compound	space group	method	result
monoclinic BeZn3SeTe3	Cm	hybrid DFT (HSE06)	calculated energy band gap 2.02 eV
Na3Eu2BiS6	C2/m	DFT-PBEsol	Poisson's ratio (Voigt–Reuss–Hill average) 0.258; speed of sound (longitudinal, polycrystalline) 4.024 km/s; polycrystalline transverse sound velocity 2.298 km/s; Debye temperature from elastic constants 266.6 K